Q: What does PBEsol give for RbTlIn2ICl3 in Pm, monoclinic?
A: The mean I–neighbor distance (6 nearest neighbors) is 3.425 Å and the mean Cl–neighbor distance (6 nearest neighbors) is 3.250 Å.

Task: estimate the r²SCAN result for HfTiZr4Ga4 in P4/m, tetragonal (remark: doubtful: a missing or small moment may come from starting with too little spin, or none).
Answer: HfZr2Ga2–TiZr2Ga2 mixing energy (P4/mbm endmembers as reference) 0.632 meV per atom

Task: estimate the r2SCAN+D4 result for SrAu2AgZn2 in P-3m1.
Answer: N(E) within ~0.2 eV of E_F 0.366 states/eV per atom

Q: What does HSE12 give for HgZn5Se2Te4 in P3, trigonal?
A: The calculated largest eigenvalue gap in the neighborhood of the Fermi level is 1.835 eV and the calculated HOMO-LUMO gap is 1.835 eV.

Task: estimate the r²SCAN result for Fe4CoNi3B4 in Amm2, orthorhombic.
Answer: unit-cell edge length a 7.033 Å, length of lattice vector b 4.172 Å and c 7.243 Å

Q: What does r2SCAN+SOC give for CdZn2STe2 in P3m1?
A: The electron effective mass is 0.13 mₑ.

Q: What does LDA give for a Sn atom occupying an As lattice site (next to 1 Al and 3 Ga) in InGaAlAs3 in P3m1, trigonal (1 in 12)?
A: The substitution energy is 1.4 eV.

Q: What does r2SCAN+D3(BJ) give for a P atom occupying a Se lattice site (site 2 of 4) in HfSeTe in Pm, monoclinic (1 in 8)?
A: The N(E) within ~0.4 eV of E_F is 0.193 states/eV per atom.

Q: What does HSE06 give for VRh6Al in P4/mmm?
A: The N(E) within ~0.4 eV of E_F is 0.493 states/eV per atom.

Q: What does r²SCAN give for Sn5Se4 in P21/c, monoclinic?
A: The calculated HOMO-LUMO gap is 0.000 eV.

Q: What does r²SCAN give for a neutral C interstitial in HfTa2Nb3N6 in P-6m2 (48-atom cell)?
A: The maximum host-atom displacement Δr_max is 1.436 Å.

Task: estimate the HSE06 result for TaW3S5Te3 in Pm, monoclinic.
Answer: N(E) within ~0.4 eV of E_F 0.311 states/eV per atom

Task: estimate the HSE06 result for a neutral Zr vacancy in ZrNi2Zn3 in P6/mmm (36-atom cell, from the pure elements) (remark: doubtful: it includes the strain energy of another functional's geometry).
Answer: E_f 4.4 eV

Q: What does WC give for NiAs-type TiSe(11-20) surface (5.0 Å film)?
A: The work function is 3.9 eV.

Q: What does r2SCAN+rVV10 give for Co2AuS4 in I41/amd, tetragonal?
A: The N(E) within ~0.4 eV of E_F is 0.414 states/eV per atom.

Q: What does HSE06 give for a (110) film of Au2AgZn (about 10 Å thick, with In for the outermost Ag)?
A: The work function is 4.5 eV.

Task: estimate the PBEsol result for a (11-20)-oriented slab of La6Co2Pd (about 14 Å thick ({10-10} on the underlying hexagonal axes), with Y for the outermost La).
Answer: average nearest-neighbour interatomic distance 2.648 Å, out-of-plane distance between the outermost atoms 12.07 Å and nearest-neighbour distance from a substitution site to the rest of the slab 2.525 Å

Q: What does HSE06 give for MgZnSe2(010) surface in Pna21, orthorhombic (8.2 Å film)?
A: The E_vac − E_VBM is 6.7 eV.

Task: estimate the PBEsol result for neutral Au on the Y site in Mg3Y3Au2Ga in P-62m, hexagonal (27-atom cell).
Answer: N(E) within ~0.4 eV of E_F 0.619 states/eV per atom

Task: estimate the HISS result for HgZnSSe(110) surface in P2221, orthorhombic (4.1 Å film).
Answer: calculated minimum vertical band gap 3.067 eV

Q: What does r²SCAN give for PdNiCuIn2 in P3m1, trigonal?
A: The N(E) within ~0.2 eV of E_F is 0.521 states/eV per atom.

Q: What does r²SCAN give for the (110) surface of Ba2SrCa in F-43m (13.3 Å film)?
A: The average nearest-neighbour interatomic distance is 4.048 Å, the distance between the top and bottom atomic planes of the slab is 10.24 Å and the shortest interatomic distance d_min is 3.961 Å.

Q: What does r2SCAN+rVV10 give for a Se atom occupying a W lattice site (5-fold site) in La2W2O9 in P-1, triclinic (1 in 4) (remark: doubtful: it includes the strain energy of another functional's geometry)?
A: The substitution energy is 6.6 eV.

Q: What does HSE06 give for a neutral vacancy on the Mo sublattice in Zr2MoSi2 in P4/mbm, tetragonal (30-atom cell, from the pure elements) (remark: doubtful: it includes the strain energy of another functional's geometry)?
A: The E_f is 2.7 eV.

Q: What does r2SCAN+rVV10 give for CoCr2Se4(110) surface in C2/m, monoclinic (6.8 Å film) (remark: doubtful: it includes the strain energy of another functional's geometry)?
A: The surface energy γ is 0.9 J m⁻².

Task: estimate the LDA result for Sc5GeS5(100) surface in C2/m, monoclinic (11.0 Å film).
Answer: N(E) within ~0.2 eV of E_F 0.387 states/eV per atom

Q: What does optB88-vdW give for a neutral Ti vacancy (next to 1 Al, 8 Ru and 5 Ti) in Ti2Ru3Ni2Al3 in P4mm (40-atom cell)?
A: The N(E) within ~0.4 eV of E_F is 0.466 states/eV per atom.

Task: estimate the r²SCAN result for a neutral Cd vacancy (site 1 of 2) in CdZnS2 in Pmm2 (24-atom cell) (remark: doubtful: the moment doesn't fit the electron count, so bands are partly filled on this k-mesh).
Answer: M_tot per cell 1.557 μ_B and largest on-site spin moment 0.219 μ_B

Q: What does r2SCAN+SOC give for a neutral vacancy on the Zr sublattice in MgZr2Pd9 in P4/mmm, tetragonal (24-atom cell, from the pure elements) (remark: doubtful: it includes the strain energy of another functional's geometry)?
A: The E_f is 5.2 eV.

Task: estimate the PBEsol result for Y substituting for Ta in L12 TaCo3 in Pm-3m (1 in 8).
Answer: substitution energy 2.0 eV

Q: What does r²SCAN give for Al substituting for Ga (site 3 of 4) in Ga6PSb5 in Pmm2 (1 in 24)?
A: The unit-cell edge length a is 4.256 Å, the length of lattice vector b is 12.81 Å, the c is 5.999 Å, the mean distance between the dopant and its 4 nearest neighbours is 2.643 Å and the change in average atomic volume is 0.117 %.

Q: What does r2SCAN+D3(BJ) give for a free-standing 2D crystal of ZrPt2Se5Te in Cm, monoclinic (3 layers) (remark: doubtful)?
A: The E_vac − E_VBM is 5.1 eV.